Calculated properties

Within r2SCAN+rVV10, the reaction Zr(OiPr)* + 3 F* → ZrF3(OiPr)(g) at the added Zr atom (originally bonded to 6 F) on β-ZrF4(100) with one added ZrF4 unit (1.54 nm² cell) (remark: not checked against measurements) is found to have an etch product desorption energy of 2.46 eV. The reaction Al(CH3COO)3* → Al vacancy + Al(CH3COO)3(g) at a top Al atom (originally bonded to 6 F) on α-AlF3(01-12) at its sixfold site (1.92 nm² cell) was studied in ωB97M-V//r2SCAN+rVV10 (remark: not checked against measurements; a state may be metastable), where its etch product desorption energy equals 6.74 eV. Within rev-vdW-DF2//r2SCAN+rVV10, the reaction Hf(Me2amd)* + 3 F* → Hf vacancy + HfF3(Me2amd)(g) (Me2amd = N,N'-dimethylacetamidinate) at a top Hf atom (originally bonded to 6 F; already out on the surface, 6.3 Å from its lattice site) on HfO2(-111) (monoclinic, fluorinated surface, 18.3 F/nm²) (in a rebuilt form of the surface, 1.31 nm² cell) (remark: not checked against measurements; the surface has many rebuilt forms, and lower ones may exist; the surface is metastable, as it has a lower form) is found to have an etch product desorption energy of 2.08 eV. The reaction LaBr3* → La vacancy + LaBr3(g) at a top La atom (originally bonded to 8 Cl) on LaCl3(10-10) surface (1.96 nm² cell) was studied in HSE06-D3(BJ)//r2SCAN+rVV10 (remark: not checked against measurements), where its etch product desorption energy equals 5.26 eV.